MoSi4C5 (space group P3m1), Ga substituting for Si (site 4 of 4), 1 in 16 / GGA-PBEsol / substitutional energy 1.40 eV
B2 TiRu, scandium substituting for titanium, on 1 of 16 sublattice sites / PET-MAD-S 1.6 (machine-learned potential) / substitutional energy 0.25 eV
monoclinic Hf$_2$ZrTaSe$_8$ (space group P2/m, #10), tin substituting for hafnium (site 2 of 2), on 1 of 4 sublattice sites / rev-vdW-DF2 (remark: doubtful: it includes the strain energy of another functional's geometry) / substitutional energy 3.95 eV
tetragonal Ba$_2$ZrSnO$_6$ (space group P4/mmm, #123), bismuth substituting for zirconium, on 1 of 4 sublattice sites / MACE-MPA-0 (machine-learned potential) / substitutional energy 7.51 eV
tetragonal Sr$_2$PbTiO$_6$ (space group P4mm, #99), vanadium substituting for titanium, on 1 of 4 sublattice sites / GGA-PBE / substitutional energy 1.93 eV
orthorhombic AlB$_2$P$_3$ (space group Cmc2$_1$, #36), germanium substituting for aluminum, on 1 of 12 sublattice sites / r²SCAN (remark: doubtful: it includes the strain energy of another functional's geometry) / substitutional energy 1.90 eV
GaAlAs2 (space group P2/m), Si substituting for As (next to 1 Al, 1 As and 2 Ga), 1 in 16 / GGA-PBEsol / substitutional energy 1.03 eV
Sn2PtS4Se2 (space group P-3m1), P substituting for S (next to 3 Sn), 1 in 16 / vdW-DF-cx (remark: doubtful: it includes the strain energy of another functional's geometry) / substitutional energy 1.61 eV
fluorite-type cobalt disilicide, arsenic substituting for silicon, on 1 of 16 sublattice sites / PET-MAD-S 1.6 (machine-learned potential) / substitutional energy 0.54 eV
monoclinic GeSi$_4$C$_4$Sn (space group Cm, #8), phosphorus substituting for silicon (site 1 of 4), on 1 of 12 sublattice sites / SevenNet-l3i5 (machine-learned potential) / substitutional energy 1.00 eV
rhombohedral ordered NiGe$_{0.25}$Si$_{0.75}$ (space group R3, #146), silver substituting for nickel (next to 1 Ge, 6 Ni and 6 Si), on 1 of 16 sublattice sites / LDA (remark: doubtful: it includes the strain energy of another functional's geometry) / substitutional energy 2.42 eV
monoclinic In$_3$Ga$_2$AlN$_6$ (space group Cm, #8), germanium substituting for gallium (site 1 of 2), on 1 of 6 sublattice sites / BLYP+D3 (remark: doubtful: it includes the strain energy of another functional's geometry) / substitutional energy 1.62 eV
Cd3ZnSe4 (space group P-43m), Au substituting for Zn, 1 in 4 / GGA-PBE / substitutional energy 2.14 eV
trigonal Sc$_2$GaN$_3$ (space group P$\bar{3}$m1, #164), cadmium substituting for gallium, on 1 of 4 sublattice sites / SevenNet-0+D3(BJ) (machine-learned potential) / substitutional energy 2.25 eV
3C-SiC (space group F-43m), B substituting for C, 1 in 16 / r²SCAN (remark: doubtful: it includes the strain energy of another functional's geometry) / substitutional energy 2.57 eV
Sb2SSeTe (space group R3m, #160), Br_{S}, biaxial ε_∥ = -1.5% on (0001), doping level 1/7 / PET-OMat-S (machine-learned potential) (remark: doubtful: it includes the strain energy of another functional's geometry) / substitutional energy -0.18 eV
GeBi2Te4, Ti substituting for Bi (site 2 of 2) in a sheet, 1 in 8 / GGA-PBE (remark: doubtful: it includes the strain energy of another functional's geometry) / substitutional energy -0.56 eV
wurtzite SiGe (space group P63mc), Sb substituting for Ge, 1 in 18 / GGA-PBEsol / substitutional energy 0.96 eV
ZrSSe, P substituting for S in a sheet, 1 in 12 / PET-OMat-S (machine-learned potential) / substitutional energy 2.14 eV
Cu (space group Fm-3m), Fe substituting for Cu, 1 in 27 / GGA-PBEsol (remark: doubtful) / substitutional energy 1.32 eV
InAlNSb (space group R3m), Ge substituting for Sb, 1 in 7 / TPSS (remark: doubtful: it includes the strain energy of another functional's geometry) / substitutional energy 0.09 eV
rhombohedral Cd$_3$HgSeTe$_3$ (space group R3m, #160), chlorine substituting for selenium, on 1 of 4 sublattice sites / GGA-PBEsol (remark: doubtful: it includes the strain energy of another functional's geometry) / substitutional energy 0.30 eV
Sc3InGaN5 (space group Cm), Mg substituting for Sc (site 3 of 3), 1 in 9 / PET-MAD-S 1.6 (machine-learned potential) / substitutional energy 3.01 eV
tetragonal Pb$_3$SnSeTe$_3$ (space group P4/mmm, #123), indium substituting for lead (next to 1 Se and 5 Te), on 1 of 12 sublattice sites / PET-MAD-S 1.6 (machine-learned potential) / substitutional energy 0.26 eV
YN (space group P63/mmc), O substituting for N, 1 in 24 / AM05 (remark: doubtful: it includes the strain energy of another functional's geometry) / substitutional energy -2.79 eV
tetragonal AgCuIn$_2$Te$_4$ (space group I$\bar{4}$, #82), lead substituting for indium (site 1 of 2), on 1 of 8 sublattice sites / MACE-MPA-0 (machine-learned potential) / substitutional energy 0.68 eV
trigonal CaAgGaSb$_2$ (space group P3m1, #156), lutetium substituting for calcium, on 1 of 6 sublattice sites / GGA-PBEsol / substitutional energy 0.16 eV
rutile VO2 (space group P42/mnm), N substituting for O, 1 in 16 / GGA-PBE (remark: doubtful: it includes the strain energy of another functional's geometry) / substitutional energy 2.97 eV
hexagonal TaMoS$_2$Se$_2$ (space group P$\bar{6}$m2, #187), arsenic substituting for selenium, on 1 of 8 sublattice sites / PBE+D3(BJ) / substitutional energy 1.55 eV
trigonal Sn$_2$SiGe$_3$ (space group P3m1, #156), gallium substituting for tin (site 2 of 2), on 1 of 8 sublattice sites / optB88-vdW (remark: doubtful: it includes the strain energy of another functional's geometry) / substitutional energy -0.16 eV
tetragonal LaMg$_4$Si$_3$ (space group P4/mmm, #123), bismuth substituting for silicon (8-fold site), on 1 of 12 sublattice sites / GGA-PBEsol / substitutional energy 0.42 eV
SnSi3Ge4 (space group P1), C substituting for Ge (site 1 of 4), 1 in 16 / GGA-PBEsol / substitutional energy 1.82 eV